First-principles data

Calculations on trigonal O6SnSrTe (space group P312) with DFT (PBEsol) yield an elastic constant C13 of 51.14 GPa, an elastic constant C33 of 99.85 GPa, an elastic constant C44 of 39.52 GPa, a Poisson's ratio (Hill average) of 0.293, a longitudinal speed of sound in a polycrystal of 5.337 km/s and a transverse speed of sound in a polycrystal of 2.885 km/s.
With DFT (r2SCAN), we obtain for IrPtSn4 (space group P4/mmm) (+0.8% biaxial strain in the (001) plane) (remark: without LO-TO splitting) a highest zone-center phonon of 191 cm-1.
With SG4, we obtain for NaCuS (space group P-6m2) a lowest optical phonon at the zone centre (negative if imaginary) of 139.1 cm⁻¹.
Calculations on Cd2ZnSe3 (space group Cc) with hybrid DFT (HSE06) yield a lowest optical phonon at the zone centre (negative if imaginary) of 40.60 cm⁻¹.
Calculations on CaMgGe (space group P63mc) with PET-OMAD-S (machine-learned potential) yield a shear modulus (Hill average) of 35.51 GPa, a Young's modulus (Hill average) of 83.98 GPa, an elastic constant C11 of 101.8 GPa, an elastic constant C12 of 36.50 GPa, an elastic constant C13 of 19.07 GPa and an elastic constant C33 of 61.76 GPa.
With AM05, we obtain for tetragonal Nb2Sb3Si (space group P-4m2) (remark: doubtful: it includes the strain energy of another functional's geometry) a formation energy of -0.27 eV/atom.
Calculations on trigonal S2Se4SnZr2 (space group P3m1) (same cell size and shape as Zr2TiS2Se4) with DFT (LDA) yield a calculated band gap of 0.00 eV.
Calculations on monoclinic Al2S2Te (space group C2/m) with r²SCAN+D3(BJ) yield a mean distance from Te to its 3 nearest neighbours of 2.680 Å.